Calculated properties

We ran r2SCAN on r2SCAN+rVV10 geometries on the reaction Si-N + HF → Si-F + H-N of one molecule with one Si-N bond in amorphous Si52N56H16 (a model of Si-rich SiN:H at 13 at.% H concentration) (at one 1.75 Å bond picked as typical, with the attacked Si bonded to 1 H and 3 N, and the leaving N to 3 Si at angles of 108° and 125° to the bond) (remark: the same calculation in r2SCAN+rVV10 missed its lab check on reaction energies; the glass is a bond-switching model; the attacked bond doesn't fully break) and found that its reaction energy ΔE referenced to the isolated molecule and the bare glass, negative if favorable is 0.42 eV.
When the reaction O-H* + Hf(NMe2)4 → O-Hf(NMe2)3* + HNMe2 (Hf(NMe2)4 = tetrakis(dimethylamido)hafnium) on hydroxylated monoclinic HfO2(-111), with 2.3 terminal OH and 2.3 bridging OH per nm² (1.31 nm² cell) is calculated with HSE06-D3(BJ)//r2SCAN+rVV10 (remark: not checked against measurements), the reaction energy from the separated reactants to the adsorbed products is -3.21 eV, the E(separated products) − E(separated reactants) is -2.83 eV and the reaction energy for desorption of the gaseous product is 0.38 eV.
When the reaction O-H* + AsH3 → O-AsH2* + H2 on amorphous Si2N2O (1.7 NH2/nm², 3.4 OH/nm², 3.4 NH/nm²) (1.18 nm² cell) is calculated with r2SCAN+rVV10 (remark: not checked against measurements; its edge-sharing tetrahedra may be unusually reactive; one patch of a glass that a learned potential made; the slab has a lower form), the reaction energy from the separated reactants to the adsorbed products is 0.36 eV, the E(separated products) − E(separated reactants) is 0.40 eV, the reaction energy from the separated reactants to the separated products, with the surface annealed is 0.29 eV and the reaction energy for desorption of the gaseous product is 0.04 eV.
When the reaction SiClN(CH3)2* → SiN(CH3)2* + Cl* on Si-terminated ZrSi2(021) (axes c < a < b) is calculated with rev-vdW-DF2 (remark: not checked against measurements), the reaction energy relative to isolated adsorbed species, without coadsorbate interactions is -0.82 eV.
We ran ωB97M-V//r2SCAN+rVV10 on the reaction O-H* + HfCp(NMe2)3 → O-Hf(C5H5)(NMe2)2* + HNMe2 (HfCp(NMe2)3 = (cyclopentadienyl)tris(dimethylamido)hafnium) at a full inhibitor layer of butyltrihydroxysilane (bound by Si(nBu)(OH)3 + H* → SiC4H11O2* + H2O; 2.8 per nm²) on amorphous SiO2 with 4.1 OH per 100 Å² of surface (1.45 nm² cell) (remark: not checked against measurements; one patch of a glass that a learned potential made; the separated products may be too high; the slab has a lower form) and found that its E(separated products) − E(separated reactants) is -0.49 eV.
We ran HSE06-D3(BJ)//r2SCAN+rVV10 on the reaction OH* + Hhfac → hfac* + H2O (Hhfac = hexafluoroacetylacetone (enol)) on amorphous Al2O3 with 7.2 OH per nm² (1.11 nm² cell) (remark: not checked against measurements; one patch of a glass that a learned potential made; the slab has a lower form) and found that its reaction energy from the separated reactants to the adsorbed products is -1.32 eV, its E(separated products) − E(separated reactants) is -0.06 eV and its reaction energy for desorption of the gaseous product is 1.26 eV.
We ran r2SCAN+rVV10 on the etch step (*Si)(*SiF)2SiF + F(g) → (*SiF)2SiF2 + *Si• (F• breaking the Si-Si back bond) on Si(110), with one F on each top Si atom (1.25 nm² cell) (remark: not checked against measurements) and found that its ΔE from the separated reactants to the product is -3.58 eV.
We ran optB88-vdW//r2SCAN+rVV10 on the reaction HfCl4 → HfCl3* + Cl* at a full inhibitor layer of trichloro(propyl)silane (bound by Si(nPr)Cl3 → SiC3H7Cl* + 2 Cl*; 1.3 per nm²) on bare Ru(0001) (1.57 nm² cell) (remark: not checked against measurements; the inhibitors move aside, over an unknown barrier) and found that its reaction energy from the separated reactants to the adsorbed products is -2.41 eV.
When the etch step HBr(g) → Br (on 1 Zr) + H (on 1 N) (HBr splitting its H-Br bond, starting over Zr and N) on clean (100) surface of ZrN (1.36 nm² cell) is calculated with RPBE//r2SCAN+rVV10 (remark: not checked against measurements), the ΔE from the separated reactants to the product is -1.39 eV.
We ran rev-vdW-DF2//r2SCAN+rVV10 on the reaction WCl4* → WCl3* + Cl* (further dissociation; following WCl5 → WCl4* + Cl*; the grafted W is bonded to four W of the surface) on adsorbate-free W(110) (1.13 nm² cell) (remark: not checked against measurements) and found that its ΔEr (product at best site found) is 0.16 eV.
We ran RPBE//rev-vdW-DF2 on the reaction SiCH3* + H* → CH4* + Si* on Co(0001) (remark: not checked against measurements) and found that its reaction energy relative to isolated adsorbed species, without coadsorbate interactions is 0.66 eV.
When cyclo[CH2CH2CH2CHCH]_ads → cyclo[CH2CH2CHCHCH]_ads + H_ads at the copper (111) surface is calculated with optB88-vdW//rev-vdW-DF2 (remark: not checked against measurements), the reaction energy relative to isolated adsorbed species, without coadsorbate interactions is 0.75 eV.
We ran RPBE//rev-vdW-DF2 on the transfer of SiI from adsorbed cyclo[C(CH3)(SiI)CHCHCHCH] to the Si-terminated (011) face of PtSi (axis order b < a < c) to leave an adsorbed MeCp ligand (remark: not checked against measurements) and found that its reaction energy relative to isolated adsorbed species, without coadsorbate interactions is -0.32 eV.
When the reaction CC(O)CC(C)O* → CC(O)CCO* + C* on Mo(321) is calculated with RPBE//rev-vdW-DF2 (remark: not checked against measurements), the reaction energy relative to isolated adsorbed species, without coadsorbate interactions is -0.10 eV.
When the conversion of NH2* + O* to NH* + OH* on the Si termination of C49-TiSi2(021) (cell axes a < c < b) is calculated with RPBE//rev-vdW-DF2 (remark: not checked against measurements), the reaction energy relative to isolated adsorbed species, without coadsorbate interactions is 0.52 eV.
When NH_ads + O_ads -> OH_ads + N_ads on IrAl(110) (mixed Al/Ir-terminated) is calculated with optB88-vdW//rev-vdW-DF2 (remark: not checked against measurements), the reaction energy relative to isolated adsorbed species, without coadsorbate interactions is 0.85 eV.
We ran r2SCAN+rVV10//rev-vdW-DF2 on the reaction Al(iPr-amd)(CH3)2* → Al(iPr-amd)(CH3)* + CH3* on Al/Co-terminated CoAl(110) (iPr-amd: N,N'-diisopropylacetamidinate) (remark: this method puts whole depositions too far uphill; the slab's lower magnetic state isn't used) and found that its reaction energy relative to isolated adsorbed species, without coadsorbate interactions is -0.93 eV.
We ran RPBE//r2SCAN+rVV10 on the etch step HF(g) → F (on 1 Ti) + H (on 1 O) (HF splitting its H-F bond, starting over Ti and O) on clean TiO2-terminated (001) surface of tetragonal SrTiO3 (1.21 nm² cell) (remark: not checked against measurements) and found that its ΔE from the separated reactants to the product is -1.54 eV.
We ran r2SCAN+rVV10 on the reaction O-[C5H13O2Si]* + Hf(NMe2)4 → O-Hf(NMe2)3* + [C5H13O2Si]NMe2 (Hf(NMe2)4 = tetrakis(dimethylamido)hafnium) at a full inhibitor layer of trimethoxy(propyl)silane (bound by Si(nPr)(OMe)3 + H* → SiC5H13O2* + CH4O; 1.6 per nm²) on amorphous Ta2O5 with 4.7 OH per nm² (1.27 nm² cell) (remark: not checked against measurements; one patch of a glass that a learned potential made; other bonds change too; the separated products may be too high; the slab has a lower form) and found that its E(separated products) − E(separated reactants) is 0.08 eV.
We ran optB88-vdW//rev-vdW-DF2 on the elementary step CHOH* + * → COH* + H* on Pt(111) (remark: not checked against measurements) and found that its reaction energy relative to isolated adsorbed species, without coadsorbate interactions is -0.48 eV.
When the reaction O-H* + HfCp2Cl2 → O-Hf(C5H5)Cl2* + CpH (with further changes of bonds; HfCp2Cl2 = dichlorobis(cyclopentadienyl)hafnium) on amorphous TiO2 with 4.1 OH per nm² (1.46 nm² cell) is calculated with optB88-vdW//r2SCAN+rVV10 (remark: not checked against measurements; one patch of a glass that a learned potential made; other bonds change too), the E(separated products) − E(separated reactants) is -1.05 eV and the reaction energy for desorption of the gaseous product is 0.15 eV.
When the CuAl2(001) surface reaction Al(CH3)2ClI* → Al(CH3)2Cl* + I* (θ phase, Al-terminated slab, 8.2 at./nm² of preadsorbed Cl) (1.46 nm² cell) is calculated with r2SCAN+rVV10//rev-vdW-DF2 (remark: this method puts whole depositions too far uphill; the surface itself rearranges; the layer rearranges into a higher form than its reference, and a lower one may exist), the reaction energy relative to isolated adsorbed species, without coadsorbate interactions is 0.14 eV.
When the reaction Mo(N(CH3)2)* → Mo(CH3NCH2)* + H* on Si-terminated tetragonal MoSi2(112) is calculated with optB88-vdW//rev-vdW-DF2 (remark: this method puts whole depositions too far uphill), the reaction energy relative to isolated adsorbed species, without coadsorbate interactions is -0.18 eV.
When the reaction Mo(NtBu)2(NMe2)2 → Mo(NtBu)2(NMe2)* + NMe2* (Mo(NtBu)2(NMe2)2 = bis(tert-butylimido)bis(dimethylamido)molybdenum) at a full inhibitor layer of 3-hexyne (bound by hexyne → C6H9* + ½ H2; 2.8 per nm²), less one molecule per cell, on bare TiN(100) (1.78 nm² cell) is calculated with r2SCAN+rVV10 (remark: not checked against measurements; a product has no bond to the surface, and might desorb), the reaction energy from the separated reactants to the adsorbed products is -0.38 eV.